{"compound": "ZnS", "space_group": "P42/mnm", "system": "neutral H interstitial, 32-atom cell", "method": "LAK", "net μ_spin per cell [μ_B]": 1, "largest on-site spin moment [μ_B]": 0.262}
{"compound": "Ga2TeSe", "space_group": "P-3m1", "system": "sheet, 2 layers", "method": "r2SCAN+D3(BJ)", "cleavage energy [J/m²]": 0.25}
{"compound": "Mo3Fe3Al2C2", "space_group": "P-4m2", "method": "PBE", "N(E) within ~0.4 eV of E_F [states/eV per atom]": 0.835, "spin polarisation near the Fermi level [%]": -24.05, "Voigt–Reuss–Hill shear modulus [GPa]": 94.80, "Young's modulus (Voigt–Reuss–Hill average) [GPa]": 246.9, "stiffness matrix element C11 [GPa]": 396.2, "stiffness matrix element C12 [GPa]": 110.8}
{"compound": "WCr2Si6(001)", "space_group": "C222", "system": "slab thickness = 6.4 Å", "method": "PBE", "remark": "doubtful", "electron work function [eV]": 4.35}
{"compound": "L10 MgIn(110)", "system": "slab thickness = 11.6 Å", "method": "PBEsol", "remark": "doubtful: it includes the strain energy of another functional's geometry", "γ_surf [J/m²]": 0.68}
{"compound": "InGa3Al2N6", "space_group": "P-4m2", "system": "Pb_In center, on 1 of 4 sublattice sites", "method": "PBEsol", "substitution energy [eV]": 2.39}
{"compound": "Cd2Hg2S3Se(11-20)", "space_group": "P3m1", "system": "slab thickness = 4.3 Å", "method": "PBE", "theoretical E_g^dir [eV]": 1.768}
{"compound": "A15 niobium-germanium", "system": "V_Nb× center, 32-atom host supercell, Nb-rich regime", "method": "TPSS", "remark": "doubtful: it includes the strain energy of another functional's geometry", "defect formation enthalpy ΔH_f [eV]": 1.96}
{"compound": "VSiC2(11-20)", "space_group": "P3m1", "system": "slab thickness = 6.3 Å", "method": "PET-OMat-S (machine-learned potential)", "γ_surf [J/m²]": 2.16}
{"compound": "Hf3ZrSSe7", "space_group": "Cm", "method": "PBE+D3(BJ)", "formation enthalpy [eV atom⁻¹]": -1.38}
{"compound": "Hf2CN", "space_group": "P2/m", "system": "V_Hf× center (site 4 of 4), 24-site supercell, all Δμ = 0 relative to the elemental phases", "method": "SevenNet-l3i5 (machine-learned potential)", "defect formation enthalpy ΔH_f [eV]": 5.53}
{"compound": "silica(010)", "space_group": "Pna21", "system": "slab thickness = 7.1 Å", "measured": "SiO2 (phase not stated): mean surface energy = 0.287 J/m² (surface free energy in vacuo)", "method": "SevenNet-0 (machine-learned potential)", "γ_surf [J/m²]": 1.89}
{"compound": "Ni3Te2(010)", "space_group": "P21/m", "system": "slab thickness = 7.6 Å", "method": "r²SCAN", "remark": "doubtful: it includes the strain energy of another functional's geometry", "γ_surf [J/m²]": 0.84}
{"compound": "BaPbSn2O6", "space_group": "I-42m", "method": "PBE", "unit-cell edge length a [Å]": 5.842, "unit-cell edge length c [Å]": 8.415, "mass density [g/cm^3]": 7.840, "average nearest-neighbor distance ⟨d_NN⟩ [Å]": 2.222, "minimum interatomic distance [Å]": 2.095}
{"compound": "wurtzite indium nitride", "system": "Mg_In center, on 1 of 18 sublattice sites", "method": "SevenNet-l3i5 (machine-learned potential)", "substitution energy [eV]": -0.83}
{"compound": "aluminum niobate", "space_group": "Cmmm", "system": "Ti_Nb center, in-plane biaxial strain of +2%, (001)-oriented ({001} in the tetragonal setting), 1 of 4 sites doped", "method": "PBE", "substitution energy [eV]": 0.81}
{"compound": "InAlAsSb(110)", "space_group": "P2221", "system": "slab thickness = 13.1 Å", "method": "PBE", "γ_surf [J/m²]": 0.42}
{"compound": "PtPd3Ge2Si2", "space_group": "Pm", "method": "PET-OMat-S (machine-learned potential)", "formation enthalpy [eV atom⁻¹]": -0.49}
{"compound": "TiNi2Al3", "space_group": "P-3m1", "method": "LAK", "N(E) within ~0.4 eV of E_F [states/eV per atom]": 0.715}
{"compound": "Ge5SSe2Te2", "space_group": "Cm", "system": "(010) surface, 8.0 Å film", "method": "LDA", "remark": "doubtful: it includes the strain energy of another functional's geometry", "γ_surf [J/m²]": 0.38}
{"compound": "GaAlO3(0001)", "space_group": "R-3", "system": "slab thickness = 8.8 Å", "method": "PBEsol", "ionisation energy [eV]": 6.66}
{"compound": "Hf2P2S", "space_group": "P-3m1", "method": "WC", "remark": "doubtful: the gap is so narrow that the bands may be crossed or inverted", "theoretical band gap [eV]": 0.06}
{"compound": "Cs2TlGaCl3F3", "space_group": "R3m", "method": "PBE+D3(BJ)", "remark": "doubtful: it includes the strain energy of another functional's geometry", "enthalpy of mixing ΔH_mix from the R3m end members Cs2Tl2Cl3F3 and Cs2Ga2Cl3F3 [meV/atom]": 139.9}
{"compound": "MgGa3", "space_group": "P63/mmc", "system": "Al substituting for Mg, 1 in 6", "method": "AM05", "remark": "doubtful", "N(E) within ~0.4 eV of E_F [states/eV per atom]": 0.433}